DFT results

ScAl in #221, interstitial oxygen (O_i) diffusion, P_O2 = 1 bar, hypothetical dilute solution with compound formation suppressed; PBEsol + harmonic transition-state theory on rescaled r2SCAN geometries and vibrations (remark: not checked against measurements; beyond the dilute limit, so only a formal value); log10 permeability in atoms/(m·s) at 100 °C: 52.7; log10 permeability in atoms/(m·s) at 400 °C: 37.3; log10 permeability in atoms/(m·s) at 800 °C: 30.2
Ni3Si in Pm-3m, B migration by the interstitial mechanism, under 1 bar each of B2H6 and H2, as if the solution stayed dilute and no compound formed; RPBE + harmonic transition-state theory on rescaled r2SCAN geometries and vibrations (remark: not checked against measurements; beyond the dilute limit, so only a formal value); log10 permeability in atoms/(m·s) at 400 °C: 12.7; log10 permeability in atoms/(m·s) at 800 °C: 18.5
Ti in P63/mmc, O migration by the interstitial mechanism, in the fastest direction, nearly isotropic, under 1 bar of O2, as if the solution stayed dilute and no compound formed; r2SCAN + harmonic transition-state theory (remark: this method missed its lab check on diffusivities; beyond the dilute limit, so only a formal value); log10 permeability in atoms/(m·s) at 100 °C: 69.1; log10 permeability in atoms/(m·s) at 400 °C: 46.3; log10 permeability in atoms/(m·s) at 800 °C: 35.8
palladium (Pd) in #225, interstitial oxygen (O_i) diffusion, P_H2O = P_H2 = 1 bar, hypothetical dilute solution with compound formation suppressed; PBEsol + harmonic transition-state theory on rescaled r2SCAN geometries and vibrations (remark: the same calculation in r2SCAN missed its lab check on diffusivities; run without spin, though r2SCAN would give the crystal moments); log10 permeability in atoms/(m·s) at 100 °C: -35.0; log10 permeability in atoms/(m·s) at 400 °C: -10.2; log10 permeability in atoms/(m·s) at 800 °C: 1.4